| Crystal | Symmetry | Case | Theory | Remark | On-site force constant of N (softest direction) [eV/Å²] | On-site force constant of N (intermediate direction) [eV/Å²] | On-site force constant of N (stiffest direction) [eV/Å²] |
|---|---|---|---|---|---|---|---|
| 3C-SiC | F-43m | interstitial N, charge +1, 2 unpaired electrons | HSE06 | from a small supercell, whose images affect the defect strongly | 8.0 | 30.1 | 56.3 |